Calculated properties

tantalum diarsenide [No. 12], neutral tantalum antisite on the arsenic site (TaAs) (8-fold site), simulation box of 36 atoms by DFT-r2SCAN => average outward displacement of the defect's nearest neighbors -0.001 Å, largest atomic shift in the host crystal 0.184 Å
Co3GaAl3 intermetallic [No. 166], neutral gallium antisite on the cobalt site (GaCo), simulation box of 28 atoms by DFT-PBEsol => average outward displacement of the defect's nearest neighbors 0.092 Å, largest atomic shift in the host crystal 0.110 Å
ordered PbS0.5Se0.375Te0.125 [No. 2], neutral selenium antisite on the sulfur site (SeS) (site 2 of 2), simulation box of 32 atoms by DFT-HSE06 => average outward displacement of the defect's nearest neighbors 0.055 Å, largest atomic shift in the host crystal 0.077 Å
platinum tin tantalum selenide PtSnTa2Se8 [No. 156], neutral tantalum vacancy (VTa) (site 1 of 2), simulation box of 36 atoms by r2SCAN+D3(BJ) => average outward displacement of the defect's nearest neighbors -0.020 Å, largest atomic shift in the host crystal 0.135 Å
CuAl7 [P4/mmm], neutral Cu-on-Al antisite (site 4 of 4), 32-atom cell by DFT-r2SCAN => average outward displacement of the defect's nearest neighbors -0.044 Å, largest atomic shift in the host crystal 0.092 Å
Zr4GeP2 [No. 11], neutral zirconium vacancy (VZr) (next to 4 P), simulation box of 28 atoms by DFT-r2SCAN => average outward displacement of the defect's nearest neighbors -0.065 Å, largest atomic shift in the host crystal 0.196 Å
scandium aluminum nitride ScAl2N3 [No. 156], neutral nitrogen vacancy (VN) (site 4 of 6), simulation box of 48 atoms by DFT-PBEsol => average outward displacement of the defect's nearest neighbors -0.021 Å, largest atomic shift in the host crystal 0.127 Å
Ni4AuGa3 intermetallic [No. 123], neutral nickel vacancy (VNi), simulation box of 32 atoms by DFT-r2SCAN => average outward displacement of the defect's nearest neighbors -0.025 Å, largest atomic shift in the host crystal 0.135 Å
calcium lead telluride CaPb2Te3 [No. 164], neutral calcium vacancy (VCa), simulation box of 24 atoms by DFT-r2SCAN => average outward displacement of the defect's nearest neighbors 0.065 Å, largest atomic shift in the host crystal 0.173 Å
indium gallium aluminum nitride InGa2Al4N7 [No. 160], neutral aluminum vacancy (VAl) (site 4 of 4), simulation box of 42 atoms by DFT-r2SCAN => average outward displacement of the defect's nearest neighbors 0.239 Å, largest atomic shift in the host crystal 0.333 Å
Zr6GaBi2 intermetallic [No. 189], neutral zirconium antisite on the bismuth site (ZrBi), simulation box of 27 atoms by DFT-r2SCAN => average outward displacement of the defect's nearest neighbors -0.018 Å, largest atomic shift in the host crystal 0.091 Å
B6PAs3Sb2 [No. 156], neutral phosphorus vacancy (VP), simulation box of 48 atoms by DFT-r2SCAN (remark: doubtful: the cell, or its vacuum, may be too small for this result) => average outward displacement of the defect's nearest neighbors 0.719 Å, largest atomic shift in the host crystal 0.902 Å
LaPd6Bi intermetallic [No. 123], neutral palladium vacancy (VPd) (next to 4 La and 8 Pd), simulation box of 32 atoms by DFT-r2SCAN => average outward displacement of the defect's nearest neighbors -0.010 Å, largest atomic shift in the host crystal 0.086 Å
CaCo6Sb4 [P-6m2], neutral Co vacancy (11-fold site), 33-atom cell by DFT-r2SCAN => average outward displacement of the defect's nearest neighbors -0.005 Å, largest atomic shift in the host crystal 0.134 Å
In3GaSe3S [R3m], neutral S-on-Se antisite (site 3 of 3), 32-atom cell by r2SCAN+D3(BJ) => average outward displacement of the defect's nearest neighbors -0.029 Å, largest atomic shift in the host crystal 0.031 Å
tantalum molybdenum selenide Ta4MoSe10 [No. 8], neutral selenium vacancy (VSe) (site 1 of 10), simulation box of 45 atoms by r2SCAN+D3(BJ) => average outward displacement of the defect's nearest neighbors 0.446 Å, largest atomic shift in the host crystal 1.638 Å